r2SCAN run on cubic AsIn (F-43m), Be_In defect, in the q = -1 charge state finished: distance from Be to As (the 4 nearest As) = 2.34 Å